First-principles data

| Formula | System | Theory | Remark | Result |
|---|---|---|---|---|
| amorphous Ga-Zn oxide (Ga:Zn = 1:2) | O atom (bonded to 4 Zn; 3.34 Å from the defect) at an O vacancy holding one H (charge +1; as H on metal; the missing O was bonded to 4 Zn; nearest metals Zn at 1.7 Å, Zn at 2.0 Å, Zn at 2.2 Å, Zn at 2.7 Å and Zn at 3.2 Å) | r²SCAN | not checked against measurements; a learned potential made the glass; without the cell's charged background, about 0.2 eV higher per unit of positive charge; with the core hole its sign may differ | initial-state O 1s core-level binding energy shift relative to the O average in the defect-free film -0.06 eV; initial-state ΔBE(O 1s) vs. the same atom without the defect 0.06 eV |
| the reaction IrF6* → IrF5* + F* on Ir(211) precovered with 11.0 F per nm² | 1.09 nm² cell | harmonic transition-state theory on r²SCAN+rVV10//rev-vdW-DF2 | the same calculation in rev-vdW-DF2 missed its lab check on clean surfaces' barriers; the layer rearranges into a higher form than its reference, and a lower one may exist; the barrier may be too high, as the path starts above the reactants' lowest state; a lower path, on which other bonds change too, may exist; may be too fast, as any rise to the separated fragments isn't counted | log10(k_f/s⁻¹) at 200 °C 1.5; log10(k_f/s⁻¹) at 300 °C 3.5; log10(k_f/s⁻¹) at 400 °C 4.9 |